DFT results

1. Cl6CrMg (R-3, no. 148): LDA density of states within about 0.2 eV of the Fermi level 0.543 states/eV per atom, spin polarisation near the Fermi level 99.97 %, largest spin moment on one atom 2.089 μB
2. BiF6In (R-3, no. 148): HSE06 computed smallest direct gap 6.163 eV, hole mass (harmonic mean over directions) 0.949 m_e
3. Cd2HgSSe3Zn (Pmm2, no. 25), -2.4% biaxial strain in the (001) plane: PBEsol (remark: without LO-TO splitting) highest zone-center phonon 274 cm⁻¹
4. NaCdIrH6 (F-43m), at 5 GPa: PET-OMat-S (machine-learned potential) volume 9 Å³ per atom
5. BeInAlS4 (I-4): HSE06 volume 21 Å³ per atom
6. NbRuZn2 (P4/mmm, no. 123): LDA computed band gap 0.0 eV
7. CdHg3S5Zn (R3m, no. 160), at 1.5 GPa: PET-OMat-S (machine-learned potential) (remark: without LO-TO splitting) highest zone-center phonon 312 cm⁻¹
8. Hg3ZnSe3Te (Pm): r2SCAN lowest optical phonon at the zone centre (negative if imaginary) 16.47 cm⁻¹
9. AuCuLi2Te2 (P-6m2, no. 187): mTASK density of states within about 0.2 eV of the Fermi level 0.018 states/eV per atom
10. RhRuSi2Sr (I-4m2, no. 119): PET-OMat-S (machine-learned potential) volume 18 Å³ per atom
11. AgCuLaZn3 (Amm2, no. 38): PET-MAD-S 1.6 (machine-learned potential) volume 18 Å³ per atom
12. Al7As6Sb (R3m, no. 160): PBEsol hole mass (harmonic mean over directions) 0.284 m_e, shear modulus (Hill average) 37.50 GPa, Young's modulus (Hill average) 95.16 GPa, elastic constant C11 125.4 GPa, elastic constant C12 43.27 GPa